Calculated properties

Calculations on a Si atom (bonded to 2 O at 1.63 to 1.77 Å and 2 C at 1.86 to 1.88 Å; 3.2 Å from the defect's centre; 0.7 Å into the 4H-SiC from the interface) at a Si vacancy (charge +1; spin moment 1 μB; 0.7 Å into the 4H-SiC from the interface) in a stack of SiO₂ layer on the 4H-SiC(112̄0) surface with PBEsol ΔSCF on HSE06 geometries (remark: atoms' shifts narrowly missed their lab check; one small model of the interface; includes a wider rearrangement of the stack; atoms move off their sites; the frozen core made Si's shifts 12% too large in test molecules) yield a Si 2p initial-state shift with respect to the average binding energy in the interior of the 4H-SiC without the defect of 1.64 eV and a Si 2p CLS, final-state part (ref. mean line inside defect-free 4H-SiC) of 0.39 eV.